TPSS predicts that Si3C in Imm2 has a DOS within ~0.2 eV of E_F of 0.115 states/eV per atom.